compound	symmetry	system	functional	density of states within about 0.4 eV of the Fermi level [states/eV per atom]
tetragonal MgSc2Ge2	P4/mbm	-	HSE06	0.248
rhombohedral Y2Ga2Se	R-3m	Te at the Se position (TeSe), 1/7 substitution	HSE06	0.189
monoclinic HfNbCuSi2	C2/m	-	HSE06	0.196
orthorhombic Mg2Pt3Al	Cmmm	-	r2SCAN+D3(BJ)	0.224